| formula | space group | system | theory | remark | formation energy [eV] |
|---|---|---|---|---|---|
| InGaAl2N4 | I-42m, No. 121 | neutral Ga vacancy, 32-site supercell, all Δμ = 0 relative to the elemental phases | PBEsol+D3(BJ) | doubtful: it includes the strain energy of another functional's geometry | 7.83 |
| TiMoCo6 | Pmm2 | neutral Co vacancy (site 3 of 4), 32-atom cell, from the pure elements | MACE-MPA-0 (machine-learned potential) | - | 1.68 |
| ZrMoN2 | R-3, No. 148 | neutral Zr vacancy (site 2 of 2), 48-site supercell, all Δμ = 0 relative to the elemental phases | hybrid DFT (HSE06) | doubtful: it includes the strain energy of another functional's geometry | 5.18 |
| Ti2TaSb | P42/mmc | neutral Ti-on-Sb antisite, 32-atom cell, from the pure elements | hybrid DFT (HSE06) | doubtful: it includes the strain energy of another functional's geometry | 1.02 |
| BaAg2CuF8 | I-4, No. 82 | neutral Ag vacancy (4-fold site), 24-site supercell, all Δμ = 0 relative to the elemental phases | PET-OMat-S (machine-learned potential) | - | 3.41 |
| NaBa2Ta3O9 | P-3m1, No. 164 | neutral B in an interstitial position, 30-site supercell, all Δμ = 0 relative to the elemental phases | SevenNet-0 (machine-learned potential) | - | 2.83 |
| TaPd6Al | P4/mmm | neutral O interstitial, 32-atom cell, from the pure elements | DFT (LDA) | doubtful: it includes the strain energy of another functional's geometry | -0.85 |
| TiRu3O8 | P2/m | neutral Ru vacancy (site 1 of 2), 48-atom cell, from the pure elements | SevenNet-0 (machine-learned potential) | - | 2.51 |